First-principles data

Compound, Space group, Case, Theory, V/N [A^3/atom]
Cu1 Ni1, "P-6m2, No. 187", -, PET-OMat-S (machine-learned potential), 11.2
Cd1 Hg2 Te3, "P3m1, No. 156", -, MACE-MPA-0 (machine-learned potential), 37.0
GeSi2N4, Pm, -1% biaxial strain in the (100) plane, GFN1-xTB (tight binding), 11.7
O6 Sn1 Sr2 Ti1, "I4/m, No. 87", under biaxial strain of +0.5% in the (001) plane, PET-MAD-S 1.6 (machine-learned potential), 12.7
Ca1 Hf1 La2 O6, "P21/c, No. 14", -, DFT (LDA), 13.8
Ga5P2As3, R3m, +0.75% uniaxial strain along [11-20], GFN1-xTB (tight binding), 23.4
ordered InP0.25As0.75, "Pmm2, No. 25", -, GFN1-xTB (tight binding), 27.7
ordered GaSe0.5S0.5, "R3m, No. 160", at p = 1.5 GPa, PBE+D3(BJ), 22.1